Formula, Symmetry, Case, Functional, Remark, Result
Y2ZnS4, "Pnma, No. 62", "substitutional zirconium on the yttrium site, 4a site at (0, 0, 0)", r2SCAN with HSE06 band edges, -, charge-state transition level (0/+1) referenced to the VBM 2.44 eV; charge-state transition level (0/+1) under the CBM 0.94 eV; charge-state transition level (-1/0) referenced to the VBM 3.18 eV; charge-state transition level (-1/0) under the CBM 0.20 eV
thulium oxide (Tm2O3), "Ia-3, No. 206", "(110)-oriented surface, Tm-terminated, with 3 O beneath and, on the other side, TmO2-terminated, with O, 2 Tm, O, TmO2, Tm, 3 O, 2 Tm, 3 O, Tm, TmO2, O, 2 Tm, O, TmO2, Tm and 3 O beneath", r2SCAN, -, average surface formation energy 1.49 J/m2; occupied surface-state energy relative to the VBM 0.44 eV; energy of the lowest unoccupied surface state below the CBM 0.75 eV; average tensile surface stress (τ_11 + τ_22)/2 0.3 N/m
Cs3NaPb4, "Cmcm, No. 63", "(010)-oriented surface, Cs-terminated, with 2 Pb beneath, from the bulk band edges", r2SCAN, -, E_vac − E_VBM 2.30 eV
CsCuS4, P212121, Cu vacancy, HSE06, "From another starting structure this defect rearranged the whole cell, so a lower form exists, its energies are upper limits, and its levels may be wrong", charge-state transition level (0/+1) referenced to the VBM 0.09 eV; charge-state transition level (0/+1) under the CBM 2.76 eV; charge-state transition level (-1/0) referenced to the VBM 0.64 eV; charge-state transition level (-1/0) under the CBM 2.20 eV